DFT results

According to GW (G₀W₀@PBEsol), YSc2GaN4 (Pm) (in the unit cell of YIn2GaN4) has a computed electronic band gap of 3.01 eV.
According to DFT (LDA), HfPt2S5Se (P3m1) has a computed electronic band gap of 0.39 eV.
At the GW (G₀W₀@r²SCAN) level, RbSnInBr4Cl2 (C2) shows a computed electronic band gap of 4.11 eV.
According to GW (G₀W₀@PBEsol), Li4AgCl5 (R3m) (+2% axial strain along [1-100] at fixed cross-section) has a computed electronic band gap of 4.91 eV.
According to DFT (r2SCAN), Sc2Zr2FeRuCo2 (I4mm) (under biaxial strain of +2.4% in the (001) plane, other dimensions fixed) has a computed electronic band gap of 0.00 eV.
At the PBE0 level, Cd2GeSiAs4 (I-4) shows a computed electronic band gap of 1.53 eV.
In experiments on TaGe2 (phase not stated), the band gap is 0 eV (metallic, no gap). At the GAM level, TaGe2 (Fddd) (remark: doubtful: it relaxed to a cell whose proportions differ from the given one's by over 8%) shows a computed electronic band gap of 0.00 eV.
As measured, unstrained BaAg2SnS4 (orthorhombic, I222) has a band gap of 1.88 eV (single crystal). At the TASK level, BaAg2SnS4 (I222) (-3.6% uniaxial strain along [010]) shows a computed electronic band gap of 1.47 eV.